{"compound": "orthorhombic CdV₂O₆ (cadmium metavanadate)", "space_group": "Amm2", "method": "GGA-PBEsol", "Voigt–Reuss–Hill shear modulus [GPa]": 10.05, "polycrystalline Young's modulus (Hill) [GPa]": 28.56, "ν_VRH": 0.421, "polycrystalline longitudinal elastic wave velocity vl [km s⁻¹]": 4.675, "transverse acoustic velocity vT in polycrystalline form [km s⁻¹]": 1.731}
{"compound": "Ir5Ni3", "space_group": "Cmmm", "method": "SevenNet-0 (machine-learned potential)", "Voigt–Reuss–Hill shear modulus [GPa]": 80.79, "polycrystalline Young's modulus (Hill) [GPa]": 222.4, "ν_VRH": 0.376, "polycrystalline longitudinal elastic wave velocity vl [km s⁻¹]": 4.788, "transverse acoustic velocity vT in polycrystalline form [km s⁻¹]": 2.131, "elastic Debye temperature θD [K]": 302.4}
{"compound": "tetragonal Zr₄FeCu₃", "space_group": "P4/mmm", "method": "SevenNet-0 (machine-learned potential)", "remark": "doubtful: it relaxed to a cell whose proportions differ from the given one's by over 8%", "Voigt–Reuss–Hill shear modulus [GPa]": 24.07, "polycrystalline Young's modulus (Hill) [GPa]": 67.87, "C11 [GPa]": 146.3, "C12 [GPa]": 120.6, "C13 [GPa]": 112.0, "C33 [GPa]": 146.1}
{"compound": "ScOCl", "space_group": "Pmmn", "method": "SevenNet-0+D3(BJ) (machine-learned potential)", "Voigt–Reuss–Hill shear modulus [GPa]": 25.02, "polycrystalline Young's modulus (Hill) [GPa]": 63.04, "ν_VRH": 0.260}
{"compound": "rhombohedral FeCo₃Au₃", "space_group": "R3m", "method": "MACE-MPA-0 (machine-learned potential)", "Voigt–Reuss–Hill shear modulus [GPa]": 49.87, "polycrystalline Young's modulus (Hill) [GPa]": 134.9, "C11 [GPa]": 230.3, "C12 [GPa]": 135.2, "C13 [GPa]": 101.4, "C33 [GPa]": 235.6}
{"compound": "In3Ga2N5", "space_group": "I-4m2", "method": "MACE-MPA-0 (machine-learned potential)", "Voigt–Reuss–Hill shear modulus [GPa]": 56.82, "polycrystalline Young's modulus (Hill) [GPa]": 147.6, "C11 [GPa]": 217.2, "C12 [GPa]": 46.38, "C13 [GPa]": 100.4, "C33 [GPa]": 171.5}
{"compound": "cubic germanium(II) selenide", "system": "at 2 GPa", "method": "rev-vdW-DF2", "Voigt–Reuss–Hill shear modulus [GPa]": 49.08, "polycrystalline Young's modulus (Hill) [GPa]": 118.7, "C11 [GPa]": 191.9, "C12 [GPa]": 6.27, "C44 [GPa]": 31.10, "ν_VRH": 0.210}
{"compound": "In2Al3AsSb4", "space_group": "R3m", "method": "PET-OMat-S (machine-learned potential)", "Voigt–Reuss–Hill shear modulus [GPa]": 23.76, "polycrystalline Young's modulus (Hill) [GPa]": 60.67, "C11 [GPa]": 80.79, "C12 [GPa]": 29.85, "C13 [GPa]": 24.14, "C33 [GPa]": 90.13}
{"compound": "tetragonal Y₃Ru₂Pb", "space_group": "P4/mmm", "method": "PET-OMat-S (machine-learned potential)", "Voigt–Reuss–Hill shear modulus [GPa]": 31.76, "polycrystalline Young's modulus (Hill) [GPa]": 83.75, "C11 [GPa]": 151.4, "C12 [GPa]": 42.81, "C13 [GPa]": 55.26, "C33 [GPa]": 94.29}
{"compound": "InAl4N5", "space_group": "Imm2", "method": "GGA-PBEsol", "Voigt–Reuss–Hill shear modulus [GPa]": 102.2, "polycrystalline Young's modulus (Hill) [GPa]": 259.3, "ν_VRH": 0.268, "HV (empirical estimate) [GPa]": 15.44, "polycrystalline longitudinal elastic wave velocity vl [km s⁻¹]": 8.669}
{"compound": "hexagonal CsClF₂", "space_group": "P6₃/mmc", "method": "BLYP", "Voigt–Reuss–Hill shear modulus [GPa]": 1.59, "polycrystalline Young's modulus (Hill) [GPa]": 4.58, "C11 [GPa]": 18.67, "C12 [GPa]": 10.99, "C13 [GPa]": 11.64}
{"compound": "CaCrF5", "space_group": "Immm", "method": "SevenNet-0 (machine-learned potential)", "Voigt–Reuss–Hill shear modulus [GPa]": 32.46, "polycrystalline Young's modulus (Hill) [GPa]": 85.29, "ν_VRH": 0.314, "polycrystalline longitudinal elastic wave velocity vl [km s⁻¹]": 6.415, "transverse acoustic velocity vT in polycrystalline form [km s⁻¹]": 3.341, "elastic Debye temperature θD [K]": 448.7}
{"compound": "orthorhombic Hg₄ZnSe₄Te", "space_group": "Imm2", "method": "Stillinger-Weber (force field)", "Voigt–Reuss–Hill shear modulus [GPa]": 19.43, "polycrystalline Young's modulus (Hill) [GPa]": 51.89, "ν_VRH": 0.336, "polycrystalline longitudinal elastic wave velocity vl [km s⁻¹]": 3.184, "transverse acoustic velocity vT in polycrystalline form [km s⁻¹]": 1.583, "elastic Debye temperature θD [K]": 174.0}
{"compound": "Y2CoIr2Pd", "space_group": "C2/m", "method": "MACE-MPA-0 (machine-learned potential)", "remark": "not the ground state", "Voigt–Reuss–Hill shear modulus [GPa]": 47.09, "polycrystalline Young's modulus (Hill) [GPa]": 126.6, "ν_VRH": 0.344, "polycrystalline longitudinal elastic wave velocity vl [km s⁻¹]": 4.196, "transverse acoustic velocity vT in polycrystalline form [km s⁻¹]": 2.045, "elastic Debye temperature θD [K]": 261.6}
{"compound": "Al7P5Sb2", "space_group": "R3m", "method": "SevenNet-0 (machine-learned potential)", "Voigt–Reuss–Hill shear modulus [GPa]": 27.74, "polycrystalline Young's modulus (Hill) [GPa]": 73.69, "C11 [GPa]": 115.0, "C12 [GPa]": 52.25, "C13 [GPa]": 47.36, "C33 [GPa]": 120.7}
{"compound": "orthorhombic Ti₃Mo₅", "space_group": "Cmmm", "method": "EAM (force field)", "Voigt–Reuss–Hill shear modulus [GPa]": 93.35, "polycrystalline Young's modulus (Hill) [GPa]": 241.2, "ν_VRH": 0.292, "polycrystalline longitudinal elastic wave velocity vl [km s⁻¹]": 6.303, "transverse acoustic velocity vT in polycrystalline form [km s⁻¹]": 3.418, "elastic Debye temperature θD [K]": 448.8}